According to BEEF-vdW, monoclinic Hg3Cd5Te8 in Cm, No. 8 has a calculated gap between filled and empty levels of 0.000 eV.
According to HSE06 hybrid DFT, a neutral vacancy on the Se sublattice in tetragonal Li2K2SeTe in P4mm, No. 99 (48 atoms/cell) (remark: doubtful) has a calculated gap between filled and empty levels of 1.343 eV.